Computed values

amorphous Si54N46 at 2.725 g/cm³ by r2SCAN with HSE06's shift (remark: a learned potential made the glass; this method failed a lab check: refractive index) => refractive index (633 nm) 2.559